Calculated properties

1. ScV3Ru4 (space group P4/mmm): r2SCAN mean density of states in a window of roughly ±0.2 eV centred on E<sub>F</sub> 1.105 states/eV per atom
2. Hf-Zr-Ga compound HfZr<sub>4</sub>Ga (space group P4/mmm): PBEsol lowest zone-center optical phonon frequency (negative if imaginary) 51.45 1/cm, phonon-induced electrical resistivity parallel to the basal plane at 300 K 41.50 uOhm cm, ρ<sub>c</sub> (phonon-limited, 300 K) 102.8 uOhm cm, electron-phonon mass enhancement parameter λ 0.838, electron mean free path at 300 K 2.375 nm
3. lead(IV) sulfide (space group R-3m), on the lattice of SnS2: r²SCAN+D3(BJ) lowest zone-center optical phonon frequency (negative if imaginary) 19.51 1/cm
4. Nb2Ti2GeSi (space group P4mm): MACE-MPA-0 (machine-learned potential) volume 15.9 Å^3/atom
5. rubidium magnesium indium bromide RbMgInBr<sub>6</sub> (space group P312): optPBE-vdW (remark: doubtful) directionally averaged hole effective mass (harmonic mean) 4.245 m0
6. Pt2Ni2GeSi (space group P4mm): r2SCAN mean density of states in a window of roughly ±0.2 eV centred on E<sub>F</sub> 0.121 states/eV per atom, orientationally averaged unscreened plasma frequency 3.626 eV, Drude ħω_p (ab-plane component) 3.806 eV, unscreened plasma frequency along c 3.238 eV, (ρλ)_avg over directions 29.14 10⁻¹⁶ Ω m², in-plane ρ<sub>0</sub> × λ (⊥ c) 26.46 10⁻¹⁶ Ω m²
7. lanthanum vanadate (space group I4<sub>1</sub>/a): r2SCAN enthalpy of formation -3.27 eV/atom
8. Ir4N (space group Pm-3m), on the lattice of Co4N: r2SCAN (remark: doubtful; without LO-TO splitting) highest Γ-point phonon frequency 624 1/cm
9. CsCaBr<sub>2</sub>Cl (space group Cmmm): r2SCAN max. Γ phonon freq. (computed cell) 259.1 1/cm, energy of mixing ΔE<sub>mix</sub> (reference states: CsCaCl<sub>3</sub> and CsCaBr<sub>3</sub>, both in space group P4/mbm) 1.571 meV per atom
10. GeSc2Te4 (space group R-3m), +0.5% biaxial strain in the (0001) plane: LDA lowest zone-center optical phonon frequency (negative if imaginary) 45.84 1/cm
11. indium aluminum gallium nitride InAl<sub>3</sub>Ga<sub>2</sub>N<sub>6</sub> (space group Cm), +3% biaxial strain in the (001) plane: HSE06 calculated bandgap energy 3.27 eV
12. Ge5SSe2Te2 (space group R3m): r2SCAN (remark: doubtful: it relaxed to a cell whose proportions differ from the given one's by over 8%; without LO-TO splitting) highest Γ-point phonon frequency 244 1/cm